First-principles data

Calculations on Mgᵢ in monoclinic ordered Sc₀.₁₂₅Al₀.₈₇₅N [Cm, No. 8] (ordered compound, μ_i set to the pure elements) with HSE06 hybrid DFT (remark: a lower state may be missing; not checked against measurements) yield an energy of defect formation with the Fermi level at the gap centre of 2.82 eV, an equilibrium charge state for a mid-gap Fermi level of 2 e, a formation energy at the VBM for charge state +2 of -2.55 eV and a formation energy at the VBM for charge state +1 of 2.08 eV.